HSEsol gives stannite Cu$_{2}$HgSiTe$_{4}$ (I$\bar{4}$2m, #121) a calculated E$_{g}$ (direct) of 0.90 eV, a mass density of 6.61 g/cm3 and a decomposition energy (negative if stable) of -20 meV per atom. In experiments on it, the density is 6.551 g/cm³ (stannite, 300 K, X-ray). hybrid DFT (HSE06) predicts that tetragonal Rh$_{2}$TeO$_{6}$ (P4$_{2}$/mnm, #136) has a calculated E$_{g}$ (direct) of 1.70 eV and a calculated energy gap including spin-orbit interaction of 1.50 eV. PBE0 predicts that SrTiSiO5 (C2/c) has a calculated E$_{g}$ (direct) of 5.41 eV and a mass density of 4.17 g/cm3. r2SCANh gives monoclinic Bi$_{2}$Ti$_{3}$O$_{9}$ (C2/c, #15) a calculated E$_{g}$ (direct) of 3.41 eV, a calculated energy gap including spin-orbit interaction of 3.22 eV and a mass density of 6.74 g/cm3. DFT (r2SCAN) predicts that tetragonal TlAlP$_{2}$ (I$\bar{4}$2d, #122) has a calculated E$_{g}$ (direct) of 1.33 eV. hybrid DFT (HSE06) predicts that SmRh3O6 (C2/m) (remark: 4f levels left out) has a calculated E$_{g}$ (direct) of 3.44 eV. hybrid DFT (HSE06) gives orthorhombic CaSiAs$_{2}$ (Pna2$_{1}$, #33) a calculated E$_{g}$ (direct) of 2.10 eV and a calculated energy gap including spin-orbit interaction of 1.92 eV. hybrid DFT (HSE06) gives cubic Ru$_{2}$HfSi (Fm$\bar{3}$m, #225) a calculated E$_{g}$ (direct) of 0.91 eV. hybrid DFT (HSE06) predicts that Ge4Te3S (R-3m) has a calculated E$_{g}$ (direct) of 0.66 eV. hybrid DFT (HSE06) gives AlRhO3 (P63/mmc) a calculated E$_{g}$ (direct) of 3.87 eV. hybrid DFT (HSE06) gives triclinic Si$_{4}$B$_{30}$As$_{4}$P (P$\bar{1}$, #2) a calculated E$_{g}$ (direct) of 3.48 eV. DFT (r2SCAN) gives tetragonal BeSi$_{3}$As$_{2}$ (I$\bar{4}$m2, #119) a calculated E$_{g}$ (direct) of 0.72 eV.